Simulation summary

CaIr2P2 [P3221], (0001) surface, ending in half a plane of CaIr over P, from the bulk band edges by DFT (r2SCAN) -> E_vac − E_CBM 4.01 eV
orthorhombic CoCrO₄ [No. 63], (110) surface, top layer O, then Cr and 2 O, from the bulk band edges by hybrid DFT (HSE06) -> E_vac − E_CBM 6.57 eV
tetragonal YZnAsO [No. 129], (001) surface, top layer a half layer of Zn, then As, from the bulk band edges by hybrid DFT (HSE06) -> E_vac − E_CBM 3.09 eV
triclinic Ba₂YMoO₆ [No. 2], (11̄0) surface, top layer O, then 2 Ba, from the bulk band edges by r²SCAN+U -> E_vac − E_CBM 1.54 eV
triclinic Sr₂CrN₃ [No. 2], (010) surface, top layer Sr, then N, from the bulk band edges by DFT (r2SCAN) (remark: The ionisation energy lies outside the usual range, so it may be wrong) -> E_vac − E_CBM 0.60 eV
GeF2 [Pnma], (211) surface, ending in half a plane of F over F, from the bulk band edges by r²SCAN+rVV10 -> E_vac − E_CBM 2.74 eV
monoclinic Na₂UTe₂O₁₀ [No. 12], (201̄) surface, top layer O, then Na, from the bulk band edges by DFT (r2SCAN) -> E_vac − E_CBM 5.17 eV
3C-SiC [F-43m], (100) surface, ending in Si over C, from the bulk band edges by DFT (r2SCAN) -> E_vac − E_CBM 4.90 eV; vs experimental value: SiC (cubic, F-43m): electron affinity 4 eV (300 K, electron photoemission)
monoclinic AgCdAlTe₃ [No. 8], (010) surface, top layer AgCdAlTe₃, then AgCdAlTe₃, from the bulk band edges by r²SCAN+rVV10 -> E_vac − E_CBM 4.10 eV
monoclinic Ba(N₃)₂ [No. 11], (011) surface, top layer 4 N, then N, from the bulk band edges by hybrid DFT (HSE06) -> E_vac − E_CBM 1.74 eV
Mg2Nb2O7 [C2/m], (021) surface, ending in O over O, from the bulk band edges by hybrid DFT (HSE06) -> E_vac − E_CBM 4.45 eV
wurtz-kesterite Li₂CoSnS₄, (010) surface, top layer S, then LiCoS, from the bulk band edges by hybrid DFT (HSE06) -> E_vac − E_CBM 3.65 eV
orthorhombic Ag₂CuF₄ [No. 65], (111) surface, top layer a half layer of Ag, then F, from the bulk band edges by DFT (r2SCAN) -> E_vac − E_CBM 5.30 eV
triclinic ordered Ba₀.₅Ca₀.₅O₂ [No. 2], (001) surface, top layer CaO₂, then O, from the bulk band edges by hybrid DFT (HSE06) -> E_vac − E_CBM -0.10 eV
hexagonal ordered MoSe₁.₅S₀.₅ [No. 187], (0001) surface, top layer Se, then Mo, Se, Se, Mo, Se and S, from the bulk band edges by hybrid DFT (HSE06) -> E_vac − E_CBM 4.72 eV
rhombohedral BaZn(CO₃)₂ [No. 148], (011̄2) surface, top layer O, then C, O, O and BaZn, from the bulk band edges by hybrid DFT (HSE06) -> E_vac − E_CBM 2.49 eV